Computed values

Calculations on TiCu3LiTe4 (P-43m, #215) with r²SCAN (remark: without LO-TO splitting) yield a highest phonon wavenumber at q = 0 (without LO–TO splitting) of 317 1/cm.
Calculations on IrPbKH6 (P3m1, #156) with PBEsol (remark: without LO-TO splitting) yield a highest phonon wavenumber at q = 0 (without LO–TO splitting) of 2019 1/cm.
Calculations on Ga2In5Sb3As4 (R3m, #160) (uniaxially strained by -3.6% along [0001]) with r²SCAN (remark: without LO-TO splitting) yield a highest phonon wavenumber at q = 0 (without LO–TO splitting) of 257 1/cm.
With PBEsol, we obtain for Al7Mo (P2/m, #10) (remark: without LO-TO splitting) a highest phonon wavenumber at q = 0 (without LO–TO splitting) of 358 1/cm.
Calculations on NbCoNiAl (F-43m) (+2% uniaxial strain along [111], other dimensions held) with r²SCAN (remark: without LO-TO splitting) yield a highest phonon wavenumber at q = 0 (without LO–TO splitting) of 306 1/cm.
Calculations on Zr3SiSe (Cmcm) (+2.4% biaxial strain in the (001) plane, other dimensions held) with PBEsol (remark: without LO-TO splitting) yield a highest phonon wavenumber at q = 0 (without LO–TO splitting) of 333 1/cm.
With PBEsol, we obtain for Ga2NbSn3N2 (P3m1, #156) (remark: without LO-TO splitting) a highest phonon wavenumber at q = 0 (without LO–TO splitting) of 506 1/cm.
Calculations on PbHgCl6 (R-3, #148) with PET-MAD-S 1.6+D3(BJ) (machine-learned potential) (remark: without LO-TO splitting) yield a highest phonon wavenumber at q = 0 (without LO–TO splitting) of 280 1/cm.
Calculations on Ga2Zn2O5 (R3m, #160) with r²SCAN (remark: without LO-TO splitting) yield a highest phonon wavenumber at q = 0 (without LO–TO splitting) of 685 1/cm.
With PET-OMat-S (machine-learned potential), we obtain for GaInNSb (Pmn21, #31) (remark: doubtful: it relaxed to a cell whose proportions differ from the given one's by over 8%; without LO-TO splitting) a highest phonon wavenumber at q = 0 (without LO–TO splitting) of 594 1/cm.
Calculations on SiGeN2O (P1) with r²SCAN (remark: without LO-TO splitting) yield a highest phonon wavenumber at q = 0 (without LO–TO splitting) of 963 1/cm.
Calculations on Ta6NiPt (Pm-3) with PET-OMat-S (machine-learned potential) (remark: without LO-TO splitting) yield a highest phonon wavenumber at q = 0 (without LO–TO splitting) of 251 1/cm.